| Compound | Theory | Remark | Distance to the nearest Au atom (at its lowest site) [Å] | Height above the clean surface's outermost atom (at its lowest site) [Å] | Bader charge (at its lowest site) [e] | Magnitude of its Hirshfeld spin moment (at its lowest site) [μB] |
|---|---|---|---|---|---|---|
| isolated Au_ad on pseudomorphic Au_2ML/Ru(0001) | r²SCAN+rVV10 | the adatom is metastable, as it's lower once it enters or rearranges the surface; the added element's arrangement is assumed | 2.72 | 2.09 | -0.02 | 0.00 |